First-principles data

| compound | space group | system | functional | remark | result |
|---|---|---|---|---|---|
| TiCo7 | Fm-3m | - | BLYP | doubtful | density of electronic states g(E) within roughly 0.2 eV on either side of the Fermi level 1.278 states/eV per atom; spin polarization near the Fermi level -57.01 %; maximum atom-resolved spin moment 1.707 μ_B |
| BaCaAuAg | F-43m | - | DFT (PBEsol) | - | density of electronic states g(E) within roughly 0.2 eV on either side of the Fermi level 0.656 states/eV per atom; average Fermi velocity 5.171 10⁵ m/s; G_VRH 11.21 GPa; Hill-averaged Young's modulus 30.73 GPa; C11 59.37 GPa; C12 29.89 GPa |
| HfRuCoZn | F-43m | - | DFT-LDA | - | density of electronic states g(E) within roughly 0.2 eV on either side of the Fermi level 0.940 states/eV per atom; average Fermi velocity 2.902 10⁵ m/s |
| SrPt2Cu3 | P6/mmm | constrained to the SrPt2Au3 lattice | DFT (PBEsol) | - | density of electronic states g(E) within roughly 0.2 eV on either side of the Fermi level 0.419 states/eV per atom; Drude ħω_p (rms average over x, y and z) 4.817 eV; intraband plasma energy for polarisation parallel to the basal plane 4.328 eV; Drude plasma frequency for light polarized along c 5.671 eV; directionally averaged resistivity–mean free path product 14.67 10⁻¹⁶ Ω m²; resistivity–mean free path product in the basal plane 17.36 10⁻¹⁶ Ω m² |